First-principles data

At the r²SCAN+rVV10 level, Ba6AsSe2Cl3 (C2/m) shows a V/N of 34.1 Å3/atom.
According to r²SCAN+rVV10, C12H17NO3 (P-1) has a V/N of 7.9 Å3/atom.
According to DFT-r2SCAN, La$_2$ScAg$_3$Sn$_4$ (P$\bar{4}$m2) has a V/N of 25.5 Å3/atom.
At the DFT-r2SCAN level, FeNiPt2 (P4/mmm) shows a V/N of 13.5 Å3/atom.
According to DFT-r2SCAN, CaPtCuAl$_5$ (Imm2) has a V/N of 17.7 Å3/atom.
According to r²SCAN+rVV10, BaTe$_4$Cl$_6$ (P$\bar{1}$) has a V/N of 33.2 Å3/atom.
According to DFT-r2SCAN, Sc$_2$Cr$_4$Al$_3$C$_3$ (C2/c) has a V/N of 12.7 Å3/atom.
At the DFT-r2SCAN level, CsMnHfS$_3$ (Cmcm) shows a V/N of 24.7 Å3/atom.
According to r²SCAN+rVV10, Nb$_3$Te$_2$Se$_4$ (P3m1) has a V/N of 24.9 Å3/atom.
At the DFT-r2SCAN level, V$_2$RuPt (Cmmm) shows a V/N of 13.8 Å3/atom.
According to DFT-r2SCAN, Ba2Zn4In3Ga (P-4m2) has a V/N of 24.7 Å3/atom.
According to r²SCAN+U, Li$_2$CeAmMo$_4$O$_{16}$ (P$\bar{4}$) has a V/N of 13.0 Å3/atom.
At the DFT-r2SCAN level, Ag$_5$Al$_7$ (Amm2) shows a V/N of 16.4 Å3/atom.
According to DFT-r2SCAN, Gd$_4$Al$_4$O$_{11}$ (P1) has a V/N of 10.8 Å3/atom.
At the DFT-r2SCAN level, Hf$_4$RhAg (P4/mmm) shows a V/N of 19.6 Å3/atom.
According to DFT-r2SCAN, CaNi$_6$Si$_4$ (P$\bar{6}$m2) has a V/N of 12.5 Å3/atom.